First-principles data

## Ta2N (ditantalum nitride) [P-31m, no. 162], Fe diffusing interstitially
PBEsol on r2SCAN geometries results
remark: not checked against measurements
migration barrier (within the (001) plane): 1.59 eV
upper bound on the migration barrier (in all three dimensions): 2.08 eV
solution energy at the highest saddle (against bulk Fe): 5.77 eV

## Ta4N5 (tantalum nitride) [I4/m, no. 87], Ti diffusing interstitially
optB86b-vdW on r2SCAN geometries results
remark: not checked against measurements
migration barrier (along [001]): 5.23 eV
upper bound on the migration barrier (in all three dimensions): 5.45 eV
solution energy at the highest saddle (against bulk Ti): 3.86 eV